Computed values

bilayer of α-In2Se3-type Al2Se3 (fourfold side down) in AbBcA AbBcA stacking, sites lettered from the bottom, anions in capitals / rev-vdW-DF2 (remark: not checked against measurements; rough, as the gap is nearly or fully closed; sensitive to the choice of valence shells) / E$_{rel}$ (reference: AbBcA BcCaB stacking): 74.81 meV per unit cell / d$_{int}$ (distance between the layers' facing atomic planes): 3.878 Å
a bilayer of α-In2Se3-type In2Te3 (fourfold side down) midway between AbBcA BcCaB and AbBcA CaAbC stacking, sites lettered from the bottom, anions in capitals / LDA (remark: not checked against measurements; rough, as the gap is nearly or fully closed; a layer's own planes slip at some shifts, so it may keep its form only by symmetry) / E$_{rel}$ (reference: AbBcA BcCaB stacking): 48.08 meV per unit cell / d$_{int}$ (distance between the layers' facing atomic planes): 3.157 Å / ΔV (top vacuum − bottom vacuum): -1469.8 mV